Relaxed structures from a DFT study of Sb at the (10-11)[1-210] symmetric tilt grain boundary in hcp Ru

They can include metastable forms and reference structures, such as a clean host or a free molecule. Learned potentials proposed many of the starting structures, and made any amorphous part.

A slab (Ru140Sb), relaxed in r2SCAN with the first 20 atoms held:
141
Lattice="6.7603 -4.8633 0 6.7603 4.8633 0 0 0 39.89" pbc="T T F"
Ru 7.432 -4.081 17.035
Ru 3.376 0.782 17.035
Ru 6.08 0.782 17.035
Ru 8.784 0.782 17.035
Ru 11.488 0.782 17.035
Ru 6.08 -2.662 18.92
Ru 8.784 -2.662 18.92
Ru 2.024 -0.418 18.92
Ru 4.728 -0.418 18.92
Ru 7.432 -0.418 18.92
Ru 10.136 -0.418 18.92
Ru 12.84 -0.418 18.92
Ru 4.728 2.201 18.92
Ru 7.432 2.201 18.92
Ru 10.136 2.201 18.92
Ru 7.432 -4.086 20.806
Ru 3.376 0.777 20.806
Ru 6.08 0.777 20.806
Ru 8.784 0.777 20.806
Ru 11.488 0.777 20.806
Ru 2.023 -0.718 6.504
Ru 4.727 -0.718 6.504
Ru 7.431 -0.718 6.504
Ru 10.135 -0.718 6.504
Ru 6.079 4.146 6.504
Ru 4.726 -3.375 6.784
Ru 7.43 -3.375 6.784
Ru 3.374 1.488 6.784
Ru 6.078 1.488 6.784
Ru 8.782 1.488 6.784
Ru 3.374 -1.84 8.441
Ru 6.078 -1.84 8.441
Ru 8.782 -1.84 8.441
Ru 4.726 3.023 8.441
Ru 7.43 3.023 8.441
Ru 2.021 0.397 8.765
Ru 4.725 0.397 8.765
Ru 7.429 0.397 8.765
Ru 10.133 0.397 8.765
Ru 12.837 0.397 8.765
Ru 4.726 -2.984 10.516
Ru 7.43 -2.984 10.516
Ru 3.374 1.879 10.516
Ru 6.078 1.879 10.516
Ru 8.782 1.879 10.516
Ru 3.375 -0.741 10.855
Ru 6.079 -0.741 10.855
Ru 8.783 -0.741 10.855
Ru 11.487 -0.741 10.855
Ru 7.431 4.123 10.855
Ru 6.079 -4.108 12.553
Ru 2.023 0.755 12.553
Ru 4.727 0.755 12.553
Ru 7.431 0.755 12.553
Ru 10.135 0.755 12.553
Ru 4.727 -1.865 12.904
Ru 7.431 -1.865 12.904
Ru 10.135 -1.865 12.904
Ru 6.079 2.999 12.904
Ru 8.783 2.999 12.904
Ru 0.671 -0.38 14.626
Ru 3.375 -0.38 14.626
Ru 6.079 -0.38 14.626
Ru 8.783 -0.38 14.626
Ru 11.488 -0.38 14.626
Ru 6.08 -2.996 14.942
Ru 8.784 -2.996 14.942
Ru 4.728 1.867 14.942
Ru 7.432 1.867 14.942
Ru 10.136 1.867 14.942
Ru 4.727 -1.507 16.642
Ru 7.431 -1.507 16.642
Ru 10.135 -1.507 16.642
Ru 6.079 3.356 16.642
Ru 8.783 3.356 16.642
Ru 4.727 -1.509 21.198
Ru 7.431 -1.509 21.198
Ru 10.135 -1.509 21.198
Ru 6.079 3.354 21.198
Ru 8.783 3.354 21.198
Ru 6.08 -2.999 22.896
Ru 8.784 -2.999 22.897
Ru 4.728 1.864 22.896
Ru 7.432 1.864 22.898
Ru 10.136 1.864 22.896
Ru 0.671 -0.382 23.218
Ru 3.375 -0.382 23.217
Ru 6.079 -0.382 23.218
Ru 8.784 -0.382 23.218
Ru 11.488 -0.382 23.218
Ru 4.727 -1.869 24.939
Ru 7.431 -1.869 24.938
Ru 10.135 -1.869 24.939
Ru 6.079 2.994 24.937
Ru 8.783 2.994 24.937
Ru 6.079 -4.112 25.282
Ru 7.431 0.75 25.284
Ru 2.022 0.751 25.282
Ru 4.726 0.751 25.283
Ru 10.135 0.751 25.283
Ru 3.375 -0.742 26.991
Ru 6.078 -0.742 26.994
Ru 8.784 -0.742 26.994
Ru 11.487 -0.742 26.991
Ru 7.431 4.121 26.99
Ru 4.727 -2.986 27.335
Ru 7.431 -2.987 27.335
Ru 3.374 1.877 27.335
Ru 6.077 1.877 27.333
Ru 8.784 1.877 27.333
Ru 2.02 0.38 29.04
Ru 4.727 0.383 29.038
Ru 7.431 0.383 29.036
Ru 10.134 0.384 29.038
Ru 12.841 0.38 29.04
Ru 3.377 -1.862 29.374
Ru 6.082 -1.865 29.383
Ru 8.777 -1.865 29.383
Ru 4.723 3.001 29.374
Ru 7.43 3.001 29.38
Ru 4.717 -3.337 31.127
Ru 7.429 -3.346 31.143
Ru 3.381 1.525 31.128
Ru 6.073 1.517 31.122
Ru 8.785 1.517 31.122
Ru 2.033 -0.718 31.443
Ru 7.429 -0.741 31.447
Ru 6.066 4.146 31.443
Ru 4.716 -0.713 31.459
Ru 10.144 -0.713 31.458
Ru 3.363 -2.248 33.114
Ru 6.077 -2.217 33.125
Ru 8.783 -2.217 33.124
Ru 4.736 2.615 33.114
Ru 7.43 2.609 33.098
Ru 0.67 0.318 33.417
Ru 3.395 0.391 33.389
Ru 6.08 0.424 33.39
Ru 8.779 0.424 33.39
Ru 11.465 0.391 33.389
Sb 7.432 -2.746 35.337
